Computed values

At the ωB97M-V//ωB97X-D3(BJ) level, gaseous Se(NH2)(OtBu) (name: amido(tert-butoxo)selenium) shows an O 2p weight in the excess-electron MO of the relaxed anion of 55 %, a Se 4p weight in the excess-electron MO of the relaxed anion of 31 %, a C 2p weight in the excess-electron MO of the relaxed anion of 6 % and a root-mean-square orbital radius r$_{rms}$ of the excess electron (relaxed anion) of 2.0 Å.